Computed values

InGaZnO4 (amorphous, quench rate = 3 K/ps), Zn atom (bonded to 4 O at 1.94 to 2.09 Å), defect-free, quenched sample 6
functional: LAK on r2SCAN geometries
remark: such values missed their lab check; a learned potential made the glass; the sign means little, as η is near 1
nuclear quadrupole coupling constant C_Q of ⁶⁷Zn: -12.3 MHz

amorphous In-Ga-Zn oxide (In:Ga:Zn = 2:1:2), Zn atom (bonded to 4 O; 3.88 Å from the defect) at interstitial H (charge -1; as a hydroxyl; nearest metals In at 2.6 Å, Zn at 2.6 Å, Zn at 2.6 Å, In at 2.7 Å and In at 2.8 Å)
functional: r2SCAN
remark: such values missed their lab check; a learned potential made the glass; it may ionize in a larger cell; metals trap two of the electrons, and in HSE06 such forms are almost never as stable as charge +1; the sign means little, as η is near 1
nuclear quadrupole coupling constant C_Q of ⁶⁷Zn: -18.9 MHz
EFG asymmetry parameter η: 0.93

amorphous In-Zn oxide (In:Zn = 1:5), Zn atom (bonded to 4 O at 1.93 to 1.99 Å) (the higher in coupling of 2 such), defect-free, quenched sample 4
functional: LAK on r2SCAN geometries
remark: such values missed their lab check; a learned potential made the glass
nuclear quadrupole coupling constant C_Q of ⁶⁷Zn: 12.3 MHz

Ga-Zn-O in the amorphous phase (Ga:Zn at. ratio 1:5), Zn atom (bonded to 4 O at 1.96 to 2.01 Å) (the higher in coupling of 2 such), defect-free, quenched sample 7
functional: r2SCAN with semicore states
remark: such values missed their lab check; a learned potential made the glass
nuclear quadrupole coupling constant C_Q of ⁶⁷Zn: 20.7 MHz

Ga-Zn-O in the amorphous phase (Ga:Zn at. ratio 1:1), Zn atom (bonded to 4 O at 1.92 to 2.08 Å), defect-free, quenched sample 6
functional: LAK on r2SCAN geometries
remark: such values missed their lab check; a learned potential made the glass
nuclear quadrupole coupling constant C_Q of ⁶⁷Zn: -15.5 MHz

amorphous oxide with a metal composition of In:Ga:Zn = 1:3:6, Zn atom (bonded to 4 O; 3.56 Å from the defect) at an O vacancy holding two H (charge +2; as one H on metal and a hydroxyl; the missing O was bonded to 4 Zn; nearest metals Zn at 1.8 Å, Zn at 2.1 Å, Zn at 2.7 Å, Zn at 2.9 Å and Ga at 3.5 Å)
functional: r2SCAN
remark: such values missed their lab check; a learned potential made the glass
nuclear quadrupole coupling constant C_Q of ⁶⁷Zn: 17.0 MHz
EFG asymmetry parameter η: 0.43

amorphous oxide with a metal composition of In:Ga:Zn = 1:3:2, Zn atom (bonded to 4 O; 2.63 Å from the defect) at interstitial H (charge +1; as a hydroxyl; nearest metals Ga at 2.4 Å, Zn at 2.6 Å, In at 3.0 Å, Ga at 3.1 Å and Zn at 3.3 Å)
functional: LAK on r2SCAN geometries
remark: such values missed their lab check; a learned potential made the glass
nuclear quadrupole coupling constant C_Q of ⁶⁷Zn: 15.0 MHz

In-Zn-O in the amorphous phase (In:Zn at. ratio 1:3), Zn atom (bonded to 4 O; 3.53 Å from the defect) at two interstitial H from a split H2 (charge 0; as one H on metal and a hydroxyl; the metals nearest to either H are Zn at 1.6 Å, Zn at 1.7 Å, Zn at 2.5 Å, Zn at 2.5 Å and In at 2.7 Å)
functional: HSE06 on r2SCAN geometries
remark: such values missed their lab check; a learned potential made the glass; includes a lasting rearrangement of the glass
nuclear quadrupole coupling constant C_Q of ⁶⁷Zn: -19.8 MHz

amorphous oxide with a metal composition of In:Ga:Zn = 1:1:2, Zn atom (bonded to 4 O; 3.99 Å from the defect) (the lower in coupling of 2 such) at interstitial H (charge -1; as H on metal; nearest metals Ga at 1.6 Å, In at 2.2 Å, Zn at 2.6 Å, Zn at 2.7 Å and Ga at 3.6 Å)
functional: HSE06 on r2SCAN geometries
remark: such values missed their lab check; a learned potential made the glass; usually not the lowest form at this charge; includes a lasting rearrangement of the glass
nuclear quadrupole coupling constant C_Q of ⁶⁷Zn: -20.6 MHz

In-Zn-O in the amorphous phase (In:Zn at. ratio 2:1), Zn atom (neighbours O at 1.91, 1.92 and 2.02 Å; H at 1.74 Å; nearest metal In at 3.12 Å; 1.74 Å from the defect) at an O vacancy with one H 3.8 Å away (charge -1; as H on metal; the missing O was bonded to 3 In and 1 Zn; the metals nearest to the vacant site are Zn at 1.8 Å, In at 1.8 Å, In at 2.2 Å, Zn at 2.9 Å and In at 3.2 Å)
functional: r2SCAN
remark: such values missed their lab check; a learned potential made the glass; it may ionize in a larger cell; metals trap two of the electrons, and in HSE06 such forms are almost never as stable as charge +1
nuclear quadrupole coupling constant C_Q of ⁶⁷Zn: -19.9 MHz
EFG asymmetry parameter η: 0.70

amorphous oxide with a metal composition of In:Ga:Zn = 2:1:3, Zn atom (bonded to 4 O; to 5 O without the defect; 2.18 Å from the defect) at an O vacancy with two H 3.6 and 3.9 Å away (charge +2; as one H on metal and a hydroxyl; the missing O was bonded to 1 In and 3 Zn; the metals nearest to the vacant site are Zn at 1.7 Å, Zn at 2.2 Å, Zn at 2.2 Å, In at 2.5 Å and Zn at 3.0 Å)
functional: HSE06 on r2SCAN geometries
remark: such values missed their lab check; a learned potential made the glass
nuclear quadrupole coupling constant C_Q of ⁶⁷Zn: -18.9 MHz

amorphous Ga-Zn oxide (Ga:Zn = 5:1), Zn atom (neighbours O at 1.92, 2.00, 2.04 and 2.12 Å; nearest metal Ga at 3.08 Å; 2.84 Å from the defect) at interstitial H (charge +1; as a hydroxyl; nearest metals Ga at 2.3 Å, Zn at 2.4 Å, Zn at 2.8 Å, Ga at 3.0 Å and Ga at 3.3 Å)
functional: HSE06 on r2SCAN geometries
remark: such values missed their lab check; a learned potential made the glass
nuclear quadrupole coupling constant C_Q of ⁶⁷Zn: -26.4 MHz
EFG asymmetry parameter η: 0.71

amorphous oxide with a metal composition of In:Ga:Zn = 2:3:1, Zn atom (bonded to 4 O at 1.92 to 2.08 Å), defect-free, quenched sample 6
functional: LAK on r2SCAN geometries
remark: such values missed their lab check; a learned potential made the glass
nuclear quadrupole coupling constant C_Q of ⁶⁷Zn: 21.8 MHz

Ga-Zn-O in the amorphous phase (Ga:Zn at. ratio 2:1), Zn atom (bonded to 4 O; 3.34 Å from the defect) at an O vacancy (charge 0; the missing O was bonded to 2 Ga and 1 Zn; nearest metals Ga at 1.4 Å, Zn at 1.7 Å, Ga at 1.8 Å, Zn at 3.3 Å and Ga at 3.5 Å)
functional: HSE06 on r2SCAN geometries
remark: such values missed their lab check; a learned potential made the glass
nuclear quadrupole coupling constant C_Q of ⁶⁷Zn: 24.6 MHz

amorphous In-Ga-Zn oxide (In:Ga:Zn = 3:1:1), Zn atom (bonded to 6 O; 3.52 Å from the defect) at an O vacancy holding one H (charge +1; as H on metal; the missing O was bonded to 2 In and 2 Zn; nearest metals Zn at 1.7 Å, Zn at 1.8 Å, In at 2.5 Å, In at 2.7 Å and Zn at 3.6 Å)
functional: LAK on r2SCAN geometries
remark: such values missed their lab check; a learned potential made the glass
nuclear quadrupole coupling constant C_Q of ⁶⁷Zn: 16.0 MHz

In-Zn-O in the amorphous phase (In:Zn at. ratio 1:2), Zn atom (bonded to 3 O at 1.89 to 1.93 Å), defect-free, quenched sample 7
functional: LAK on r2SCAN geometries
remark: such values missed their lab check; a learned potential made the glass
nuclear quadrupole coupling constant C_Q of ⁶⁷Zn: 52.8 MHz